DFT results

crystal, space group, system, functional, remark, result
trigonal CoPtNi, P3m1, -, PET-OMat-S (machine-learned potential), -, single-crystal elastic constant C44 78.67 GPa; maximum zone-centre phonon frequency ω_max of the modelled cell 273.7 cm-1
tetragonal BaSrZrSnO₆, P4/mmm, 2/2 superlattice, rigid-ion Morse (force field), -, single-crystal elastic constant C44 82.52 GPa; Hill-averaged Poisson ratio 0.256; longitudinal wave velocity of the polycrystalline aggregate 6.919 km/s; transverse acoustic velocity v_T in polycrystalline form 3.960 km/s; Debye characteristic temperature from elastic data 541.1 K
rhombohedral ordered InP₀.₅Sb₀.₅, R3m, -, SevenNet-0 (machine-learned potential), -, single-crystal elastic constant C44 9.80 GPa; maximum zone-centre phonon frequency ω_max of the modelled cell 278.9 cm-1; Hill-averaged Poisson ratio 0.360; empirical Vickers hardness estimate 1.785 GPa; longitudinal wave velocity of the polycrystalline aggregate 3.269 km/s; transverse acoustic velocity v_T in polycrystalline form 1.529 km/s
rhombohedral BaSrCuO₂Br, R3̄m, 2/2 superlattice, MACE-MPA-0+D3(BJ) (machine-learned potential), -, single-crystal elastic constant C44 13.66 GPa; Hill-averaged Poisson ratio 0.350; longitudinal wave velocity of the polycrystalline aggregate 3.738 km/s; transverse acoustic velocity v_T in polycrystalline form 1.797 km/s; Debye characteristic temperature from elastic data 207.9 K
tetragonal Rb₂NaAuO, P4/mmm, -, GGA-PBEsol, -, single-crystal elastic constant C44 11.26 GPa; maximum zone-centre phonon frequency ω_max of the modelled cell 416.5 cm-1; Hill-averaged Poisson ratio 0.255; longitudinal wave velocity of the polycrystalline aggregate 2.824 km/s; transverse acoustic velocity v_T in polycrystalline form 1.620 km/s; Debye characteristic temperature from elastic data 176.5 K
trigonal Cd₃HgSeSTe₂, P3m1, 1/1 superlattice, DFT-LDA, doubtful, single-crystal elastic constant C44 12.11 GPa; Hill-averaged Poisson ratio 0.384; longitudinal wave velocity of the polycrystalline aggregate 3.276 km/s; transverse acoustic velocity v_T in polycrystalline form 1.422 km/s; Debye characteristic temperature from elastic data 154.3 K
trigonal ordered ZrS₀.₅Se₁.₅, P3m1, -, SevenNet-l3i5+D3(BJ) (machine-learned potential), -, single-crystal elastic constant C44 13.63 GPa; maximum zone-centre phonon frequency ω_max of the modelled cell 337.7 cm-1; Hill-averaged Poisson ratio 0.270
trigonal Al₂B₂N₂AsP, P3m1, 1/1 superlattice, MACE-MPA-0 (machine-learned potential), -, single-crystal elastic constant C44 60.25 GPa
trigonal GeSSe, P3m1, -, r2SCAN+D3(BJ), -, single-crystal elastic constant C44 9.60 GPa; maximum zone-centre phonon frequency ω_max of the modelled cell 364.8 cm-1; Hill-averaged Poisson ratio 0.241
hexagonal KSnSb, P6₃mc, -, DFT-LDA, -, single-crystal elastic constant C44 16.10 GPa; Hill-averaged Poisson ratio 0.259; longitudinal wave velocity of the polycrystalline aggregate 3.179 km/s; transverse acoustic velocity v_T in polycrystalline form 1.813 km/s; Debye characteristic temperature from elastic data 184.4 K
trigonal Ta₂NbVC₂, P3m1, 1/1 superlattice, SevenNet-0 (machine-learned potential), -, single-crystal elastic constant C44 51.50 GPa; Hill-averaged Poisson ratio 0.348; longitudinal wave velocity of the polycrystalline aggregate 5.140 km/s; transverse acoustic velocity v_T in polycrystalline form 2.479 km/s; Debye characteristic temperature from elastic data 348.2 K
hexagonal TiVMo₂N₄, P6̄m2, 1/1 superlattice, PET-OMat-S (machine-learned potential), -, single-crystal elastic constant C44 181.8 GPa
tetragonal CoAgCu₂, I4/mmm, -, EAM (force field), not the ground state, single-crystal elastic constant C44 50.59 GPa; maximum zone-centre phonon frequency ω_max of the modelled cell 238.9 cm-1
tetragonal YCu₂SiGe, I4mm, -, SevenNet-l3i5 (machine-learned potential), -, single-crystal elastic constant C44 52.61 GPa; maximum zone-centre phonon frequency ω_max of the modelled cell 359.9 cm-1; Hill-averaged Poisson ratio 0.308; longitudinal wave velocity of the polycrystalline aggregate 5.121 km/s; transverse acoustic velocity v_T in polycrystalline form 2.698 km/s; Debye characteristic temperature from elastic data 353.5 K
tetragonal CsLuScCAs, P4mm, 1/1 superlattice, PET-OMAD-S (machine-learned potential), -, single-crystal elastic constant C44 1.87 GPa; Hill-averaged Poisson ratio 0.356
hexagonal TaNb₅C₆, P6̄2m, -, SevenNet-0 (machine-learned potential), -, single-crystal elastic constant C44 104.9 GPa; maximum zone-centre phonon frequency ω_max of the modelled cell 635.8 cm-1; Hill-averaged Poisson ratio 0.368; longitudinal wave velocity of the polycrystalline aggregate 6.889 km/s; transverse acoustic velocity v_T in polycrystalline form 3.146 km/s; Debye characteristic temperature from elastic data 469.4 K